## cubic Cu4 Sc1 Sn1 [F$\bar{4}$3m, #216]
r2SCAN meta-GGA results
shortest Cu–Cu distance: 2.48 Å
first-neighbor distance r(Cu–Sn): 2.92 Å
first-neighbor distance r(Sc–Cu): 2.92 Å

## orthorhombic Al1 F5 Sn1 [Immm, #71]
r2SCAN meta-GGA results
enthalpy of formation: -3.15 eV atom⁻¹

## HfRh5Zn4 [P4/mmm]
r2SCAN meta-GGA results
EFG V$_{zz}$ (Hf): 6.17 ×10²¹ V/m²
Hf quadrupolar asymmetry parameter η$_Q$: 0.00
modulus of the hafnium nuclear quadrupole coupling e²Qq/h: 503 MHz
maximum hafnium nuclear quadrupole resonance (NQR) frequency: 108 MHz

## tetragonal O24 Ru4 Sr11 [I4$_1$/a, #88]
r2SCAN meta-GGA results
energy separation to the next valence band of the same spin: 0.00 eV

## rhombohedral Ag2 Mg2 Pd3 [R$\bar{3}$m, #166]
r2SCAN meta-GGA results
interband part of Im ε(ω) at a photon energy of 3 eV: 7.5
interband part of Im ε(ω) at a photon energy of 5 eV: 3.4

## hexagonal Al3 C1 Hf5 [P6$_3$/mcm, #193]
r2SCAN meta-GGA results
interband part of Im ε(ω) at a photon energy of 0.5 eV: 36
interband part of Im ε(ω) at a photon energy of 0.75 eV: 36
interband part of Im ε(ω) at a photon energy of 1 eV: 29
interband part of Im ε(ω) at a photon energy of 1.25 eV: 27
interband part of Im ε(ω) at a photon energy of 1.5 eV: 25
interband part of Im ε(ω) at a photon energy of 2 eV: 18

## triclinic C$_8$H$_{12}$Br$_2$N$_5$ORe [P$\bar{1}$, #2]
r2SCAN + spin-orbit coupling results
band gap E$_g$ including spin-orbit coupling (r2SCAN): 2.21 eV

## orthorhombic Ca2 In1 N1 [Cmcm, #63]
r2SCAN meta-GGA results
bulk elastic modulus: 48 GPa

## rhombohedral Ca3 F3 Se1 [R$\bar{3}$, #148]
r2SCAN meta-GGA results
elastic constant C$_{11}$: 94.2 GPa
elastic constant C$_{12}$: 32.9 GPa
elastic constant C$_{13}$: 39.8 GPa
elastic constant C$_{33}$: 108 GPa
elastic constant C$_{44}$: 40.1 GPa
elastic constant C$_{14}$: 0.0 GPa

## monoclinic Cl8 H2 Mn1 Pb1 [C2/m, #12]
r2SCAN+U+rVV10 shifted to the HSE06 gap results
calculated onset energy in excess of the band gap E$_g$: 0.02 eV
optical absorption edge at 10 μm⁻¹ (direct transitions only): 2.59 eV
direct absorption coefficient at 589 nm: 1.3 per μm
limiting efficiency of a 0.5-micrometre-thick solar cell based on the direct absorption spectrum: 24.3 %

## tetragonal Au3 Mn1 Zn2 [P4/mmm, #123]
r2SCAN meta-GGA results
calculated band gap: 0.00 eV

## RhPdCu6 [P4/mmm]
r2SCAN meta-GGA results
shortest Cu–Cu distance: 2.58 Å
first-neighbor distance r(Pd–Cu): 2.58 Å
first-neighbor distance r(Rh–Cu): 2.58 Å